| compound | symmetry | system | method | remark | result |
|---|---|---|---|---|---|
| monoclinic PdNiPt₁₀ | P2/m | - | PET-OMat-S (machine-learned potential) | - | lowest optical phonon at the zone centre (negative if imaginary) 24.21 cm⁻¹ |
| rhombohedral Ga₅InBP₇ | R3m | - | PET-OMAD-S (machine-learned potential) | - | lowest optical phonon at the zone centre (negative if imaginary) 40.18 cm⁻¹ |
| Sr4CaCd | P4/mmm | - | DFT-PBEsol | - | lowest optical phonon at the zone centre (negative if imaginary) 39.82 cm⁻¹ |
| tetragonal ZnCd₂MgS₄ | P4̄2m | - | GAM | - | lowest optical phonon at the zone centre (negative if imaginary) 54.39 cm⁻¹; mean electronic relative permittivity 4.920; long-wavelength refractive index (mean over directions) 2.218 |
| tetragonal Cu₂PtMn | P4/mmm | - | DFT-r2SCAN | - | lowest optical phonon at the zone centre (negative if imaginary) 141.6 cm⁻¹ |
| TaV2Mo3 | I4/mmm | - | DFT-PBEsol | - | lowest optical phonon at the zone centre (negative if imaginary) 74.14 cm⁻¹ |
| Ta2CrOs | P4/mmm | - | HISS | - | lowest optical phonon at the zone centre (negative if imaginary) 109.2 cm⁻¹ |
| trigonal U₂N₂S | P3̄m1 | - | MACE-MPA-0 (machine-learned potential) | - | lowest optical phonon at the zone centre (negative if imaginary) 95.83 cm⁻¹ |
| monoclinic Rb₂AsSiH | P2₁/m | - | DFT-PBEsol | - | lowest optical phonon at the zone centre (negative if imaginary) 47.48 cm⁻¹ |
| tetragonal AuNi₂Zn₉ | P4/mmm | - | MACE-MPA-0 (machine-learned potential) | - | lowest optical phonon at the zone centre (negative if imaginary) 48.30 cm⁻¹ |
| rhombohedral BiCsTe₂ | R3m | - | DFT-r2SCAN | - | lowest optical phonon at the zone centre (negative if imaginary) 41.81 cm⁻¹ |
| hexagonal CoHf₆S₂ | P6̄2m | - | DFT-PBEsol | - | lowest optical phonon at the zone centre (negative if imaginary) 79.41 cm⁻¹ |
| Zr2Co3NiSi4 | C222 | - | PET-OMat-S (machine-learned potential) | - | lowest optical phonon at the zone centre (negative if imaginary) 94.25 cm⁻¹ |
| tetragonal SnGaLa₄Ge₄ | P4/m | - | PET-OMat-S (machine-learned potential) | - | lowest optical phonon at the zone centre (negative if imaginary) 48.13 cm⁻¹ |
| tetragonal OsU₂C₂ | I4/mmm | - | DFT (LDA) | - | lowest optical phonon at the zone centre (negative if imaginary) 95.34 cm⁻¹ |
| WCo2Ni | P4/mmm | - | BEEF-vdW | - | lowest optical phonon at the zone centre (negative if imaginary) 130.9 cm⁻¹ |
| rhombohedral Cu₄Ni₃Co | R3m | - | EAM (force field) | - | lowest optical phonon at the zone centre (negative if imaginary) 48.58 cm⁻¹ |
| monoclinic Al₂Hf₂C₃ | C2/m | - | MACE-MPA-0 (machine-learned potential) | - | lowest optical phonon at the zone centre (negative if imaginary) 90.34 cm⁻¹ |
| hexagonal NiUSb | P6₃/mmc | - | DFT-PBEsol | doubtful: this method may have relaxed the cell to another structure than the given one | lowest optical phonon at the zone centre (negative if imaginary) 63.09 cm⁻¹ |
| tetragonal InAg₄Mn₃ | I4/mmm | - | MACE-MPA-0 (machine-learned potential) | not the ground state | lowest optical phonon at the zone centre (negative if imaginary) 83.21 cm⁻¹ |
| orthorhombic Cu₅Pt₃ | Cmmm | - | PET-MAD-S 1.6 (machine-learned potential) | - | lowest optical phonon at the zone centre (negative if imaginary) 72.84 cm⁻¹ |
| orthorhombic Ti₃SiB | Cmcm | - | SevenNet-l3i5 (machine-learned potential) | - | lowest optical phonon at the zone centre (negative if imaginary) 124.9 cm⁻¹ |
| tetragonal K₂SeCl₄I₂ | I4/mmm | - | PET-OMat-S (machine-learned potential) | - | lowest optical phonon at the zone centre (negative if imaginary) -45.56 cm⁻¹ |
| phenanthrene (C₁₄H₁₀) | - | - | r2SCAN+D3(BJ) | - | lowest optical phonon at the zone centre (negative if imaginary) 27.40 cm⁻¹ |
| triclinic C₂₄H₁₂Cl₄N₄O₂S₈ | P1̄ | 2 GPa | rVV10 | - | lowest optical phonon at the zone centre (negative if imaginary) 48.77 cm⁻¹ |
| rhombohedral C₄F₆ | R3̄m | (0001)-plane biaxial strain: +2% | rVV10 | - | lowest optical phonon at the zone centre (negative if imaginary) -41.54 cm⁻¹ |
| AuPS2 | Pm | - | rev-vdW-DF2 | - | lowest optical phonon at the zone centre (negative if imaginary) 96.62 cm⁻¹ |
| cubic BiScBa₂O₆ | Fm3̄m | - | DFT-PBEsol | - | lowest optical phonon at the zone centre (negative if imaginary) -70.71 cm⁻¹ |
| tetragonal CdLi₂SiTe₄ | I4̄2m | - | PET-MAD-S 1.6 (machine-learned potential) | - | lowest optical phonon at the zone centre (negative if imaginary) 47.48 cm⁻¹ |
| rhombohedral In₄ZnP₄S | R3m | - | SevenNet-0 (machine-learned potential) | - | lowest optical phonon at the zone centre (negative if imaginary) 38.95 cm⁻¹ |
| tetragonal PtRu₂Ti | P4/mmm | - | PET-OMat-S (machine-learned potential) | - | lowest optical phonon at the zone centre (negative if imaginary) 108.5 cm⁻¹ |
| orthorhombic Rh₃VZr₂ | Immm | - | PET-OMat-S (machine-learned potential) | - | lowest optical phonon at the zone centre (negative if imaginary) 50.66 cm⁻¹ |